Simulation summary

According to DFT (r2SCAN), cubic intermetallic BaY<sub>3</sub>Pd (Pm-3m) has a mass density of 4.786 g cm⁻³, a ⟨d<sub>NN</sub>⟩ of 3.040 Å, an a of 5.616 Å and an average distance from the Y site to its 2 nearest neighbors of 2.808 Å. At the DFT (r2SCAN) level, rhombohedral intermetallic Nb<sub>2</sub>Cr<sub>3</sub>Mo (R-3m) (-1% biaxial strain in the (0001) plane) shows a DOS within ~0.2 eV of E<sub>F</sub> of 1.010 states/eV per atom, a strain energy of 2.540 meV atom⁻¹ and a ⟨σ<sub>∥</sub>⟩ (tension positive) of -3.099 GPa.